Computed values

Cu solute atom at the [0001]-tilt Σ7 (21-30) symmetric GB in hexagonal close-packed Ru (one Ru atom replaced by solute per 0.61 nm² of GB, 3.1 Å from the boundary plane) was studied in r2SCAN (remark: this method missed its lab check), where its ΔE_seg (bulk Ru substitutional reference, negative = exothermic segregation) equals -0.38 eV.